DFT results

| Formula | Symmetry | Method | Result |
|---|---|---|---|
| tetragonal Ga<sub>4</sub>NbMg<sub>2</sub> | I4/mmm | r2SCAN | average atomic basin volume of magnesium from Bader analysis 6.1 Å³; average atomic basin volume of niobium from Bader analysis 19.8 Å³; average atomic basin volume of gallium from Bader analysis 24.1 Å³ |
| tetragonal Pd<sub>4</sub>RhSr<sub>2</sub>Sb<sub>3</sub> | P-4m2 | r2SCAN | average atomic basin volume of strontium from Bader analysis 18.8 Å³; average atomic basin volume of rhodium from Bader analysis 21.3 Å³; average atomic basin volume of palladium from Bader analysis 21.6 Å³; average atomic basin volume of antimony from Bader analysis 25.0 Å³ |